r2SCAN run on O4TlVZn [P63, No. 173] finished: calculated density = 5.36 g/cm^3, E_compound − E_competing phases = -13 meV/atom, atomisation energy per atom = 4.80 eV per atom